Simulation summary

compound, theory, remark, result
"melt-quenched amorphous Ga–Ge–S (14 at.% Ga, 11 at.% Ge and 75 at.% S)", r2SCAN+rVV10, a learned potential made the glass; this method failed its lab check; its conductivities tend to be low, Allen-Feldman thermal conductivity (600 K) 0.196 W/(m K)
"melt-quenched amorphous In–Te–Se (7 at.% In, 24 at.% Te and 69 at.% Se)", r2SCAN+rVV10, a learned potential made the glass; this method failed its lab check; its conductivities tend to be low, Allen-Feldman thermal conductivity at 300 K 0.138 W/(m K); thermal diffusivity at 300 K 0.109 mm²/s
melt-quenched amorphous ZnAlInGaOx (Zn:Al:In:Ga = 31:30:26:13), r2SCAN+rVV10, a learned potential made the glass; this method failed its lab check; its conductivities tend to be low, Allen-Feldman thermal conductivity at 300 K 0.797 W/(m K); thermal diffusivity at 300 K 0.314 mm²/s
"a-W–Ir–Au (55 at.% W, 40 at.% Ir and 5 at.% Au)", r2SCAN, a learned potential made the glass; this method failed its lab check, total thermal conductivity (100 K) 1.98 W/(m K); total thermal conductivity (150 K) 2.78 W/(m K); total thermal conductivity (200 K) 3.56 W/(m K); total thermal conductivity (250 K) 4.33 W/(m K); total thermal conductivity (400 K) 6.63 W/(m K); total thermal conductivity (500 K) 8.19 W/(m K)